| Compound | Case | Method | Remark | Apparent activation barrier, referenced to the gas-phase reactant [eV] |
|---|---|---|---|---|
| reaction Ru(C6H6)(chd)* → Ru(cyclo[CH2CHCHCHCHCH])(C6H6)* + H* on Ru(10-15) precovered with 5.9 O per nm² | 1.69 nm² cell, chd: 1,3-cyclohexadiene | RPBE//rev-vdW-DF2 | the barrier may be far too high, as the path may not begin at the reactant's lowest pose; the layer rearranges into a higher form than its reference, and a lower one may exist; the search may have missed a lower arrangement of the layer; the barrier may be too low, as DFT didn't follow the whole path | 0.39 |